K1 O12 Sb3 Zn4 in #146, mobile holes (h⁺) / r2SCAN+SOC (remark: The holes are so heavy that they may hop rather than move in bands, which the calculation assumes) / Seebeck coefficient S at T = 900 K and doping concentration 1e+18 cm⁻³: 889 μV K⁻¹ / Seebeck coefficient S at T = 900 K and doping concentration 1e+19 cm⁻³: 691 μV K⁻¹ / Seebeck coefficient S at T = 900 K and doping concentration 1e+20 cm⁻³: 493 μV K⁻¹ / Seebeck coefficient S at T = 900 K and doping concentration 1e+21 cm⁻³: 294 μV K⁻¹
C10H12CdN4O4 in #2, n-type carriers / HSE06+SOC / Seebeck coefficient S at T = 900 K and doping concentration 1e+18 cm⁻³: -736 μV K⁻¹ / Seebeck coefficient S at T = 900 K and doping concentration 1e+19 cm⁻³: -538 μV K⁻¹ / Seebeck coefficient S at T = 900 K and doping concentration 1e+20 cm⁻³: -339 μV K⁻¹ / Seebeck coefficient S at T = 900 K and doping concentration 1e+21 cm⁻³: -138 μV K⁻¹
Cu1 K1 S3 Th1 in #63, mobile holes (h⁺) / r2SCAN+SOC / Seebeck coefficient S at T = 900 K and doping concentration 1e+18 cm⁻³: 812 μV K⁻¹ / Seebeck coefficient S at T = 900 K and doping concentration 1e+19 cm⁻³: 614 μV K⁻¹ / Seebeck coefficient S at T = 900 K and doping concentration 1e+20 cm⁻³: 416 μV K⁻¹ / Seebeck coefficient S at T = 900 K and doping concentration 1e+21 cm⁻³: 225 μV K⁻¹
WAlB MAB phase, mobile holes (h⁺) / HSE06+SOC / Seebeck coefficient S at T = 900 K and doping concentration 1e+18 cm⁻³: -26 μV K⁻¹ / Seebeck coefficient S at T = 900 K and doping concentration 1e+19 cm⁻³: -26 μV K⁻¹ / Seebeck coefficient S at T = 900 K and doping concentration 1e+20 cm⁻³: -25 μV K⁻¹ / Seebeck coefficient S at T = 900 K and doping concentration 1e+21 cm⁻³: -13 μV K⁻¹
Ag3BiCd2O6 in C2/m, electrons / HSE06+SOC / Seebeck coefficient S at T = 900 K and doping concentration 1e+18 cm⁻³: -299 μV K⁻¹ / Seebeck coefficient S at T = 900 K and doping concentration 1e+19 cm⁻³: -291 μV K⁻¹ / Seebeck coefficient S at T = 900 K and doping concentration 1e+20 cm⁻³: -127 μV K⁻¹
Cd1 Dy1 Ga1 in #189, mobile holes (h⁺) / hybrid DFT (HSE06) / Seebeck coefficient S at T = 900 K and doping concentration 1e+18 cm⁻³: -22 μV K⁻¹ / Seebeck coefficient S at T = 900 K and doping concentration 1e+19 cm⁻³: -22 μV K⁻¹ / Seebeck coefficient S at T = 900 K and doping concentration 1e+20 cm⁻³: -19 μV K⁻¹ / Seebeck coefficient S at T = 900 K and doping concentration 1e+21 cm⁻³: 31 μV K⁻¹
Nb1 O2 in #88, n-type carriers / HSE06+SOC / Seebeck coefficient S at T = 900 K and doping concentration 1e+18 cm⁻³: -705 μV K⁻¹ / Seebeck coefficient S at T = 900 K and doping concentration 1e+19 cm⁻³: -526 μV K⁻¹ / Seebeck coefficient S at T = 900 K and doping concentration 1e+20 cm⁻³: -330 μV K⁻¹ / Seebeck coefficient S at T = 900 K and doping concentration 1e+21 cm⁻³: -155 μV K⁻¹
Nb3 S6 Sn1 in #193, mobile holes (h⁺) / HSE06+SOC / Seebeck coefficient S at T = 900 K and doping concentration 1e+18 cm⁻³: 32 μV K⁻¹ / Seebeck coefficient S at T = 900 K and doping concentration 1e+19 cm⁻³: 32 μV K⁻¹ / Seebeck coefficient S at T = 900 K and doping concentration 1e+20 cm⁻³: 31 μV K⁻¹ / Seebeck coefficient S at T = 900 K and doping concentration 1e+21 cm⁻³: 25 μV K⁻¹
As1 O5 P1 in #19, mobile holes (h⁺) / HSE06+SOC (remark: The holes are so heavy that they may hop rather than move in bands, which the calculation assumes) / Seebeck coefficient S at T = 900 K and doping concentration 1e+18 cm⁻³: 826 μV K⁻¹ / Seebeck coefficient S at T = 900 K and doping concentration 1e+19 cm⁻³: 628 μV K⁻¹ / Seebeck coefficient S at T = 900 K and doping concentration 1e+20 cm⁻³: 429 μV K⁻¹ / Seebeck coefficient S at T = 900 K and doping concentration 1e+21 cm⁻³: 228 μV K⁻¹
Li3N in P6/mmm, electrons / r2SCAN+SOC / Seebeck coefficient S at T = 900 K and doping concentration 1e+18 cm⁻³: -629 μV K⁻¹ / Seebeck coefficient S at T = 900 K and doping concentration 1e+19 cm⁻³: -432 μV K⁻¹ / Seebeck coefficient S at T = 900 K and doping concentration 1e+20 cm⁻³: -247 μV K⁻¹ / Seebeck coefficient S at T = 900 K and doping concentration 1e+21 cm⁻³: -95 μV K⁻¹
H2 Li1 O4 P1 in #33, n-type carriers / r2SCAN+SOC / Seebeck coefficient S at T = 900 K and doping concentration 1e+18 cm⁻³: -561 μV K⁻¹ / Seebeck coefficient S at T = 900 K and doping concentration 1e+19 cm⁻³: -364 μV K⁻¹ / Seebeck coefficient S at T = 900 K and doping concentration 1e+20 cm⁻³: -178 μV K⁻¹
Bi2 Ca4 Te1 in #122, n-type carriers / r2SCAN+SOC (remark: The undoped crystal's own electrons and holes change the coefficient by 10 μV/K or more up to 10¹⁹ per cm³ at 900 K, and the second set's often at heavier doping and lower temperature too. Those values hang on the gap, and on giving electrons and holes the same relaxation time. r2SCAN usually makes a gap too narrow. HSE06 gives these bands a gap of 1.19 eV) / Seebeck coefficient S at T = 900 K and doping concentration 1e+18 cm⁻³: -156 μV K⁻¹ / Seebeck coefficient S at T = 900 K and doping concentration 1e+19 cm⁻³: -599 μV K⁻¹ / Seebeck coefficient S at T = 900 K and doping concentration 1e+20 cm⁻³: -415 μV K⁻¹ / Seebeck coefficient S at T = 900 K and doping concentration 1e+21 cm⁻³: -219 μV K⁻¹
B2 K2 S7 in #15, n-type carriers / r2SCAN+SOC / Seebeck coefficient S at T = 900 K and doping concentration 1e+18 cm⁻³: -737 μV K⁻¹ / Seebeck coefficient S at T = 900 K and doping concentration 1e+19 cm⁻³: -538 μV K⁻¹ / Seebeck coefficient S at T = 900 K and doping concentration 1e+20 cm⁻³: -340 μV K⁻¹ / Seebeck coefficient S at T = 900 K and doping concentration 1e+21 cm⁻³: -144 μV K⁻¹
Bi1 N1 O4 in #39, n-type carriers / HSE06+SOC / Seebeck coefficient S at T = 900 K and doping concentration 1e+18 cm⁻³: -723 μV K⁻¹ / Seebeck coefficient S at T = 900 K and doping concentration 1e+19 cm⁻³: -525 μV K⁻¹ / Seebeck coefficient S at T = 900 K and doping concentration 1e+20 cm⁻³: -326 μV K⁻¹ / Seebeck coefficient S at T = 900 K and doping concentration 1e+21 cm⁻³: -132 μV K⁻¹
B1 Ba1 F10 P1 in #189, mobile holes (h⁺) / HSE06+SOC (remark: The holes are so heavy that they may hop rather than move in bands, which the calculation assumes) / Seebeck coefficient S at T = 900 K and doping concentration 1e+18 cm⁻³: 885 μV K⁻¹ / Seebeck coefficient S at T = 900 K and doping concentration 1e+19 cm⁻³: 686 μV K⁻¹ / Seebeck coefficient S at T = 900 K and doping concentration 1e+20 cm⁻³: 488 μV K⁻¹ / Seebeck coefficient S at T = 900 K and doping concentration 1e+21 cm⁻³: 290 μV K⁻¹
In2 O3 in #61, n-type carriers / HSE06+SOC / Seebeck coefficient S at T = 900 K and doping concentration 1e+18 cm⁻³: -433 μV K⁻¹ / Seebeck coefficient S at T = 900 K and doping concentration 1e+19 cm⁻³: -241 μV K⁻¹ / Seebeck coefficient S at T = 900 K and doping concentration 1e+20 cm⁻³: -85 μV K⁻¹
La1 O2 Rb1 in #166, n-type carriers / HSE06+SOC / Seebeck coefficient S at T = 900 K and doping concentration 1e+18 cm⁻³: -688 μV K⁻¹ / Seebeck coefficient S at T = 900 K and doping concentration 1e+19 cm⁻³: -490 μV K⁻¹ / Seebeck coefficient S at T = 900 K and doping concentration 1e+20 cm⁻³: -295 μV K⁻¹ / Seebeck coefficient S at T = 900 K and doping concentration 1e+21 cm⁻³: -127 μV K⁻¹
Ga1 Ge1 S1 in #166, n-type carriers / r2SCAN+SOC (remark: The undoped crystal's own electrons and holes change the coefficient by 10 μV/K or more up to 10¹⁸ per cm³ at 600 K and up to 10¹⁹ at 900 K, and the second set's often at heavier doping and lower temperature too. Those values hang on the gap, and on giving electrons and holes the same relaxation time. r2SCAN usually makes a gap too narrow. HSE06 gives these bands a gap of 0.67 eV) / Seebeck coefficient S at T = 900 K and doping concentration 1e+18 cm⁻³: -94 μV K⁻¹ / Seebeck coefficient S at T = 900 K and doping concentration 1e+19 cm⁻³: -209 μV K⁻¹ / Seebeck coefficient S at T = 900 K and doping concentration 1e+20 cm⁻³: -136 μV K⁻¹
titanite-type CaGe2O5 in C2/c, holes / HSE06+SOC / Seebeck coefficient S at T = 900 K and doping concentration 1e+18 cm⁻³: 814 μV K⁻¹ / Seebeck coefficient S at T = 900 K and doping concentration 1e+19 cm⁻³: 615 μV K⁻¹ / Seebeck coefficient S at T = 900 K and doping concentration 1e+20 cm⁻³: 417 μV K⁻¹ / Seebeck coefficient S at T = 900 K and doping concentration 1e+21 cm⁻³: 218 μV K⁻¹
Cu1 Nb1 O3 in #14, mobile holes (h⁺) / HSE06+SOC / Seebeck coefficient S at T = 900 K and doping concentration 1e+18 cm⁻³: 820 μV K⁻¹ / Seebeck coefficient S at T = 900 K and doping concentration 1e+19 cm⁻³: 622 μV K⁻¹ / Seebeck coefficient S at T = 900 K and doping concentration 1e+20 cm⁻³: 423 μV K⁻¹ / Seebeck coefficient S at T = 900 K and doping concentration 1e+21 cm⁻³: 226 μV K⁻¹
K4SiO4 in P21/c, holes / r2SCAN+SOC (remark: The holes are so heavy that they may hop rather than move in bands, which the calculation assumes) / Seebeck coefficient S at T = 900 K and doping concentration 1e+18 cm⁻³: 852 μV K⁻¹ / Seebeck coefficient S at T = 900 K and doping concentration 1e+19 cm⁻³: 654 μV K⁻¹ / Seebeck coefficient S at T = 900 K and doping concentration 1e+20 cm⁻³: 456 μV K⁻¹ / Seebeck coefficient S at T = 900 K and doping concentration 1e+21 cm⁻³: 256 μV K⁻¹
Ga1 In3 O6 in #36, mobile holes (h⁺) / r2SCAN+SOC (remark: The undoped crystal's own electrons and holes change the coefficient by 10 μV/K or more up to 10¹⁸ per cm³ at 900 K, and the second set's often at heavier doping and lower temperature too. Those values hang on the gap, and on giving electrons and holes the same relaxation time. r2SCAN usually makes a gap too narrow. HSE06 gives these bands a gap of 2.24 eV) / Seebeck coefficient S at T = 900 K and doping concentration 1e+18 cm⁻³: 756 μV K⁻¹ / Seebeck coefficient S at T = 900 K and doping concentration 1e+19 cm⁻³: 568 μV K⁻¹ / Seebeck coefficient S at T = 900 K and doping concentration 1e+20 cm⁻³: 370 μV K⁻¹ / Seebeck coefficient S at T = 900 K and doping concentration 1e+21 cm⁻³: 171 μV K⁻¹
C7H5NO5Sr in #2, n-type carriers / r2SCAN+SOC (remark: The electrons are so heavy that they may hop rather than move in bands, which the calculation assumes) / Seebeck coefficient S at T = 900 K and doping concentration 1e+18 cm⁻³: -791 μV K⁻¹ / Seebeck coefficient S at T = 900 K and doping concentration 1e+19 cm⁻³: -593 μV K⁻¹ / Seebeck coefficient S at T = 900 K and doping concentration 1e+20 cm⁻³: -394 μV K⁻¹ / Seebeck coefficient S at T = 900 K and doping concentration 1e+21 cm⁻³: -194 μV K⁻¹
C6H6AgBF4N4 in Pc, electrons / r2SCAN+SOC / Seebeck coefficient S at T = 900 K and doping concentration 1e+18 cm⁻³: -762 μV K⁻¹ / Seebeck coefficient S at T = 900 K and doping concentration 1e+19 cm⁻³: -564 μV K⁻¹ / Seebeck coefficient S at T = 900 K and doping concentration 1e+20 cm⁻³: -365 μV K⁻¹ / Seebeck coefficient S at T = 900 K and doping concentration 1e+21 cm⁻³: -164 μV K⁻¹